First-principles data

According to r²SCAN+U+rVV10, Ti2SnMo(PO4)6 [R3, #146] has a density of 3.22 g/cm³.
According to a learned potential, on a structure that the potential relaxed and DFT didn't, Ga5O6 [P21/m, #11] has a volume by a learned potential, on a structure that it relaxed and DFT didn't of 12.04 Å³ per atom, a formation energy by a learned potential, on a structure that it relaxed and DFT didn't of -1.949 eV per atom and an energy above rivals by a learned potential, on a structure that it relaxed and DFT didn't of 125 meV per atom.